First-principles data

A (100)-oriented surface of Mg1 Rb1 Sb1 (space group P4/nmm) (slab thickness = 17.0 Å) was studied in r2SCAN, where its E_surf equals 0.45 J/m2.
Neutral interstitial H (H_i) in Ge6 Ir4 Y1 (space group I-42m) (33-atom supercell, referenced to the pure elements) was studied in r2SCAN, where its formation energy E_f equals 0.95 eV.